First-principles data

DFT (PBE) predicts that neutral V_N in N2 Ni1 O6 in #205 (36-atom cell) has a net spin magnetic moment per cell of 9 μB and a highest spin magnetic moment among all atomic sites of 1.585 μB.

DFT (PBEsol) gives neutral In_Ga in Al1 Ga2 In1 P4 in #115 (32-atom cell) a mean outward displacement of first-shell atoms from the defect site of 0.133 Å and a maximum atomic displacement in the host lattice of 0.135 Å.

WC gives zinc blende SiGe (110) in #216 (4.0 Å film, hydrogen-capped) an electron affinity χ of 2.82 eV.

RPBE predicts that neutral V_S in Cd1 S2 Se2 Zn3 in #35 (32-atom cell, from the pure elements) (remark: doubtful: it includes the strain energy of another functional's geometry) has a formation enthalpy of 2.32 eV.

DFT (PBE) gives the (100) surface of IrO2 in P42/mnm (11.3 Å film) a surface energy per unit area of 1.92 J/m^2.

r2SCAN meta-GGA predicts that Ta1 W1 (100) in #65 (9.6 Å film) has an electronic density of states near the Fermi level (within about 0.2 eV) of 1.127 states/eV per atom.

DFT-LDA gives Al2 Ni1 Ta1 in #119 an incompressibility of 171 GPa.

PBE+D3(BJ) gives Cd1 Hg4 Se1 Te4 (11-20) in #160 (9.1 Å film) an electron affinity χ of 4.25 eV.

DFT (PBEsol) gives In1 N4 Sc2 Y1 in #139 an a-axis lattice constant of 4.641 Å, a lattice constant c of 9.212 Å, a D_calc of 5.852 g/cm³, an average nearest-neighbor distance ⟨d_NN⟩ of 2.303 Å and a minimum distance between any two atoms of 2.302 Å.

MACE-MPA-0 (machine-learned potential) predicts that Sn_Sb in Al2 P1 Sb1 in #115 (1 in 8) has a substitution energy of 0.77 eV.

DFT (PBEsol) gives Co1 Fe3 Ni1 Pt1 (010) in #38 (7.4 Å film) a work function Φ of 4.76 eV.

DFT-LDA gives Ge_Ga in Al5 Ga1 N6 in #146 (1 in 4) a net spin magnetic moment per cell of 0.926 μB and a highest spin magnetic moment among all atomic sites of 0.207 μB.